Calculated properties

Calculations on the surface reaction RhCl(CO)2(ads) → RhCl(CO)(ads) + CO(ads) on CH3-covered Rh(111) (6.0 CH3 per nm²) (cell cross-section 1.01 nm^2) with rev-vdW-DF2 (remark: this method missed its lab check on clean surfaces' barriers; the barrier may be too high, as the path starts above the reactants' lowest state; the layer rearranges into a higher form than its reference, and a lower one may exist; the search may have missed a lower arrangement of the layer; any barrier to entering the layer is left out) yield an ETS relative to the gas-phase reactant of -2.75 eV.

With RPBE//rev-vdW-DF2, we obtain for the loss of one H atom from adsorbed CH3OH to the Ir(111) surface, leaving CH2OH* and H*, at a PF3 precoverage of 2.9 per nm² (cell cross-section 1.03 nm^2) (remark: any barrier to entering the layer is left out) an ETS relative to the gas-phase reactant of 0.79 eV.

Calculations on the reaction Ni(CH2CHCH2)(Cp)* → Ni(Cp)* + CH2CHCH2* on Al/Ni-terminated NiAl(110) precovered with 12.8 Al per nm² (cell cross-section 0.94 nm^2) with optB88-vdW//rev-vdW-DF2 (remark: the same calculation in rev-vdW-DF2 missed its lab check on clean surfaces' barriers; the barrier may be far too high, as the path may not begin at the reactant's lowest pose; the surface itself rearranges) yield an ETS relative to the gas-phase reactant of -0.58 eV.

Calculations on H abstraction from H2O2* to give OOH* and H* on Mo(110) bearing 1.7 PhEt per nm² (1.75 nm² cell, PhEt: ethylbenzene) with rev-vdW-DF2 (remark: this method missed its lab check on clean surfaces' barriers; the search may have missed a lower arrangement of the layer; only an estimate, as no saddle converged; a reactant or product has no intact minimum) yield an ETS relative to the gas-phase reactant of -0.66 eV.

With optB88-vdW//rev-vdW-DF2, we obtain for the reaction chd* → cyclo[CH2CHCHCHCHCH]* + H* on Ru(0001) precovered with 1.9 chd per nm² (1.59 nm² cell, chd: 1,3-cyclohexadiene) (remark: the same calculation in rev-vdW-DF2 missed its lab check on clean surfaces' barriers; any barrier to entering the layer is left out) an ETS relative to the gas-phase reactant of -1.75 eV.

With rev-vdW-DF2, we obtain for the decomposition of SiH2Cl2* to SiHCl2* + H* over silicon-terminated tetragonal WSi2(112) with preadsorbed oxygen (12.9 atoms/nm²) (cell cross-section 1.24 nm^2) (remark: this method missed its lab check on clean surfaces' barriers; the barrier may be too high, as the path starts above the reactants' lowest state; the surface itself rearranges; the layer rearranges into a higher form than its reference, and a lower one may exist; may include a further rebuilding of the surface) an ETS relative to the gas-phase reactant of 1.48 eV and an ETS(covered) − ETS(clean), both relative to the gas phase of 1.61 eV.

Calculations on the reaction AlCl3* → AlCl2* + Cl* on Al-terminated θ-CuAl2(001) precovered with 3.8 (Cp) per nm² (cell cross-section 1.83 nm^2) with rev-vdW-DF2 (remark: this method missed its lab check on clean surfaces' barriers; the surface itself rearranges; the layer rearranges into a higher form than its reference, and a lower one may exist; the search may have missed a lower arrangement of the layer; any barrier to entering the layer is left out; only an estimate, as no saddle converged) yield an ETS relative to the gas-phase reactant of 0.13 eV.

With rev-vdW-DF2, we obtain for the reaction SiH3CH3* → SiH2CH3* + H* on Si-terminated CoSi2(111) precovered with 2.7 Me-amd per nm² (1.49 nm² cell, Me-amd: N,N'-dimethylacetamidinate) (remark: this method missed its lab check on clean surfaces' barriers; the layer has a lower arrangement that the search missed; counts from the reactant's rearranged layer; the top may be too high, as its layer is in a higher form than the reactant's) an ETS relative to the gas-phase reactant of 0.43 eV.

With optB88-vdW//rev-vdW-DF2, we obtain for the transfer of one hydrogen atom from Si3H8* to the surface, leaving SiH3SiHSiH3*, on NiSi(111) (Ni/Si-terminated, 2.6 preadsorbed PF3/nm²) (cell cross-section 1.16 nm^2) (remark: the same calculation in rev-vdW-DF2 missed its lab check on clean surfaces' barriers; any barrier to entering the layer is left out) an ETS relative to the gas-phase reactant of -0.26 eV.

With rev-vdW-DF2, we obtain for SiH2I2* dissociation to SiHI2* and H* on the Co/Si-terminated CoSi(100) surface at a preadsorbed Co coverage of 20.5 nm⁻² (cell cross-section 1.17 nm^2) (remark: this method missed its lab check on clean surfaces' barriers; the saddle is mainly another motion than the bond's breaking; further bonds break past the saddle) an ETS relative to the gas-phase reactant of -1.40 eV.

Calculations on Ta(CH3)3Cl2* dissociation to Ta(CH3)3Cl* + Cl* on the (110) face of Al-terminated Al3Ta carrying 3.6 CH3CH(CH2)CH3 per nm² (cell cross-section 1.4 nm^2) with RPBE//rev-vdW-DF2 (remark: the barrier may be too high, as the path starts above the reactants' lowest state; the saddle has no imaginary mode on a rigid slab; the layer rearranges into a higher form than its reference, and a lower one may exist) yield an ETS relative to the gas-phase reactant of 2.08 eV.

With RPBE//rev-vdW-DF2, we obtain for the reaction Sc(Me-amd)Cp2* → Sc(Me-amd)(Cp)* + (Cp)* on Sc/Si-terminated ScSi(010) (axes c < a < b) (Me-amd: N,N'-dimethylacetamidinate) (remark: the top lies below the separated reactants or products) an ETS relative to the gas-phase reactant of 0.02 eV.

Calculations on Mo(CO)6(ads) → Mo(CO)5(ads) + CO(ads) on Si-terminated MoSi2(112) (tetragonal phase) precovered with 19.4×10¹⁴ Mo atoms/cm² (cell cross-section 1.65 nm^2) with optB88-vdW//rev-vdW-DF2 (remark: the same calculation in rev-vdW-DF2 missed its lab check on clean surfaces' barriers; only an estimate, as no saddle converged) yield an ETS relative to the gas-phase reactant of -4.93 eV.

With optB88-vdW//rev-vdW-DF2, we obtain for SiHCl3* dissociation to SiHCl2* + Cl* on the (10-12) face of Si-terminated NbSi2 carrying 3.9 CH3O per nm² (cell cross-section 1.53 nm^2) (remark: the same calculation in rev-vdW-DF2 missed its lab check on clean surfaces' barriers; the path may rise further; only an estimate, as no saddle converged) an ETS relative to the gas-phase reactant of -0.25 eV.

With RPBE//rev-vdW-DF2, we obtain for the reaction Hf(CH3O)(MeCp)2(CH3)* → Hf(CH3O)(MeCp)2(CH2)* + H* on Hf/N-terminated HfN(100) an ETS relative to the gas-phase reactant of 1.45 eV.

With optB88-vdW//rev-vdW-DF2, we obtain for the reaction Si2H6* → 2 SiH3* on Si-terminated NiSi2(111) precovered with 7.8 CO per nm² (1.15 nm² cell) (remark: the same calculation in rev-vdW-DF2 missed its lab check on clean surfaces' barriers; the layer has a lower arrangement that the search missed; counts from the reactant's rearranged layer; the top may be too high, as its layer is in a higher form than the reactant's; the layer is metastable) an ETS relative to the gas-phase reactant of 0.79 eV and an ETS(covered) − ETS(clean), both relative to the gas phase of 0.31 eV.

Calculations on the reaction Ti(N(CH3)2)2Cl2* → Ti(N(CH3)2)Cl2* + N(CH3)2* on Al-terminated γ-TiAl(110) precovered with 17.5 Al per nm² (1.37 nm² cell) with RPBE//rev-vdW-DF2 yield an ETS relative to the gas-phase reactant of 0.71 eV and an ETS(covered) − ETS(clean), both relative to the gas phase of 0.58 eV.